According to SOGGA11, intermetallic Fe2CrMn (Fm-3m, #225) has a density of states within about 0.2 eV of the Fermi energy of 1.112 states/eV per atom, a mean Fermi velocity ⟨v_F⟩ of 2.249 10⁵ m/s, a spin polarisation in the vicinity of the Fermi level of 47.35 %, an isotropic shear modulus μ (Hill approximation) of 76.36 GPa, a Hill Young's modulus E_H of 199.6 GPa and an elastic constant C11 of 227.2 GPa.
At the HSE06+D3(BJ) level, TaTiSe4 (P-3m1) shows a density of states within about 0.2 eV of the Fermi energy of 0.315 states/eV per atom.
At the OFR2 level, intermetallic WAl5 (R32, #155) (+1% biaxial strain parallel to (10-10)) shows a density of states within about 0.2 eV of the Fermi energy of 0.269 states/eV per atom, an E_strained − E_unstrained of 2.580 meV atom⁻¹ and a mean in-plane normal stress in the tension-positive convention of 3.004 GPa.
According to WC, Au2Cu (Cmcm) (+2% biaxial strain in the (001) plane) has a density of states within about 0.2 eV of the Fermi energy of 0.296 states/eV per atom.
At the GGA-PBEsol level, intermetallic SrCd2Pt (Cmcm, #63) shows a density of states within about 0.2 eV of the Fermi energy of 0.474 states/eV per atom, an isotropic shear modulus μ (Hill approximation) of 24.35 GPa, a Hill Young's modulus E_H of 64.14 GPa, a Poisson's ratio ν_H in the Hill approximation of 0.317, a longitudinal wave velocity of the polycrystalline aggregate of 3.163 km s⁻¹ and an isotropic aggregate V_S of 1.637 km s⁻¹.
At the GGA-PBEsol level, intermetallic Cu5Zn2Ga (I4/mmm, #139) (uniaxial [110] strain of +2.4%) shows a density of states within about 0.2 eV of the Fermi energy of 0.274 states/eV per atom, an E_strained − E_unstrained of 1.287 meV atom⁻¹ and a longitudinal stress in uniaxial tension (+) or compression (−) of 0.728 GPa.
At the r2SCAN+D3(BJ) level, intermetallic Ti3Sn (Cmcm, #63) (-4.5% equibiaxial strain in (001), other strain components zero) shows a density of states within about 0.2 eV of the Fermi energy of 0.756 states/eV per atom, an E_strained − E_unstrained of 77.14 meV atom⁻¹ and a mean in-plane normal stress in the tension-positive convention of -17.58 GPa.
According to SG4, niobium gallium carbide (Nb5Ga2C3) (R-3m, #166) (at the lattice parameters of V5Ga2C3) has a density of states within about 0.2 eV of the Fermi energy of 0.210 states/eV per atom.
According to r²SCAN, intermetallic Ru2CoPt4Cu (P4/mmm, #123) (-1.5% equibiaxial strain in (001), other strain components zero) has a density of states within about 0.2 eV of the Fermi energy of 0.879 states/eV per atom, a spin polarisation in the vicinity of the Fermi level of -20.19 % and a maximum atom-resolved spin moment of 2.240 Bohr magnetons.
At the r2SCAN+rVV10 level, K2N2F (C2/m, #12) shows a density of states within about 0.2 eV of the Fermi energy of 0.440 states/eV per atom.
According to GGA-PBEsol, niobium cadmium gallium carbide (Nb4CdGaC2) (P-6m2, #187) (at the lattice parameters of Nb4InGaC2) has a density of states within about 0.2 eV of the Fermi energy of 0.384 states/eV per atom.
At the MS-PBEl level, tantalum titanium carbide (TaTi5C4) (P3m1, #156) shows a density of states within about 0.2 eV of the Fermi energy of 0.432 states/eV per atom, a spin polarisation in the vicinity of the Fermi level of 17.61 % and a maximum atom-resolved spin moment of 0.301 Bohr magnetons.
At the r²SCAN level, MgIn2N (P63/mmc) (remark: doubtful) shows a density of states within about 0.2 eV of the Fermi energy of 0.211 states/eV per atom.
At the HSE level, gadolinium indium oxide (Gd3InO) (Pm-3m, #221) shows a density of states within about 0.2 eV of the Fermi energy of 0.443 states/eV per atom, a spin polarisation in the vicinity of the Fermi level of 35.51 % and a maximum atom-resolved spin moment of 7.073 Bohr magnetons.
At the rev-vdW-DF2 level, GaBiO (R-3m) shows a density of states within about 0.2 eV of the Fermi energy of 0.262 states/eV per atom.
According to WC, SrMgZn2In2 (P-3m1) has a density of states within about 0.2 eV of the Fermi energy of 0.398 states/eV per atom.
At the r²SCAN level, nickel ruthenium tantalum oxide (Ni2RuTaO6) (R3, #146) (remark: doubtful) shows a density of states within about 0.2 eV of the Fermi energy of 0.479 states/eV per atom.
According to GGA-PBEsol, intermetallic Co3Cu (P-6m2, #187) has a density of states within about 0.2 eV of the Fermi energy of 0.985 states/eV per atom, a mean Fermi velocity ⟨v_F⟩ of 2.781 10⁵ m/s, a spin polarisation in the vicinity of the Fermi level of -65.52 %, a maximum atom-resolved spin moment of 1.551 Bohr magnetons, a MCA energy (positive for easy-axis anisotropy) of 0.023 meV atom⁻¹ and an E_MCA/V (easy axis positive) of 0.345 MJ/m³.
At the GGA-PBEsol level, intermetallic V8Ir (I4/mmm, #139) shows a density of states within about 0.2 eV of the Fermi energy of 1.083 states/eV per atom.
At the AM05 level, indium arsenide (In4As3) (R-3m, #166) (at 4 GPa) shows a density of states within about 0.2 eV of the Fermi energy of 0.438 states/eV per atom.
According to GGA-PBEsol, intermetallic Mg3Y4Ga (P4/mmm, #123) (+1.5% biaxial strain parallel to (001)) has a density of states within about 0.2 eV of the Fermi energy of 1.022 states/eV per atom, an E_strained − E_unstrained of 1.548 meV atom⁻¹ and a mean in-plane normal stress in the tension-positive convention of 0.686 GPa.
According to GGA-PBEsol, intermetallic WIr2Co (Amm2, #38) has a density of states within about 0.2 eV of the Fermi energy of 0.667 states/eV per atom, a spin polarisation in the vicinity of the Fermi level of 2.47 %, an isotropic shear modulus μ (Hill approximation) of 184.3 GPa, a Hill Young's modulus E_H of 470.5 GPa, a maximum atom-resolved spin moment of 0.536 Bohr magnetons and a Poisson's ratio ν_H in the Hill approximation of 0.276.
At the LDA level, Ca2LaPt2PdGa3 (Amm2) (at 9 GPa) shows a density of states within about 0.2 eV of the Fermi energy of 0.537 states/eV per atom.
At the r2SCAN+rVV10 level, Pt3Se4Te2 (Cm, #8) (at 4.5 GPa) shows a density of states within about 0.2 eV of the Fermi energy of 0.304 states/eV per atom.
At the LDA level, yttrium scandium gold silicide (YScAu2Si2) (P3m1, #156) (at 4 GPa) shows a density of states within about 0.2 eV of the Fermi energy of 0.421 states/eV per atom.
At the HSE level, intermetallic W5Co (Cmmm, #65) shows a density of states within about 0.2 eV of the Fermi energy of 0.379 states/eV per atom, a spin polarisation in the vicinity of the Fermi level of 18.92 % and a maximum atom-resolved spin moment of 2.075 Bohr magnetons.
According to rev-vdW-DF2, intermetallic Pt5Sn2 (P4/mmm, #123) (uniaxial [110] strain of +2%) has a density of states within about 0.2 eV of the Fermi energy of 0.211 states/eV per atom.
At the vdW-DF2 level, TaRhAu (I4mm) shows a density of states within about 0.2 eV of the Fermi energy of 0.585 states/eV per atom and a mean Fermi velocity ⟨v_F⟩ of 3.723 10⁵ m/s.
At the HSE level, TiTa2C (Cmmm) shows a density of states within about 0.2 eV of the Fermi energy of 0.406 states/eV per atom and a mean Fermi velocity ⟨v_F⟩ of 4.771 10⁵ m/s.
According to r2SCAN+rVV10, Ga5N4Sb (R3m, #160) has a density of states within about 0.2 eV of the Fermi energy of 0.103 states/eV per atom.
According to r2SCAN+rVV10, BaSrLiRuO6 (F-43m) has a density of states within about 0.2 eV of the Fermi energy of 0.552 states/eV per atom.
According to r²SCAN, ScRhIn5 (P4/mmm) has a density of states within about 0.2 eV of the Fermi energy of 0.298 states/eV per atom.